First-principles data

With HSE06, we obtain for O-vacancy defect near the interface of an amorphous La2O3 film on amorphous SiO2 (3.3 Å into the amorphous SiO2 from interface 2, at a site bonded to 2 Si) (remark: one site in one model; a nearby site is lower; a lower state of another sort isn't counted; this method missed its lab check) a (+2/0) charge transition level above the VBM of amorphous La2O3 of 1.13 eV, a CTL (+2/0) depth below the a-La2O3 CBM of 3.60 eV, a (+2/0) charge transition level above the VBM of amorphous SiO2 of 3.32 eV and a CTL (+2/0) depth below the a-SiO2 CBM of 4.15 eV.
Calculations on the step in which surface-bound Al(CH3CH(CH2)CH3)3 and RuF5 react to leave Al(CH3CH(CH2)CH3)3F and RuF4 bound to the (110) face of RuAl terminated by aluminum and ruthenium with RPBE//rev-vdW-DF2 (remark: this method puts whole depositions too far uphill) yield a ΔE_rxn (species adsorbed separately) of -0.90 eV.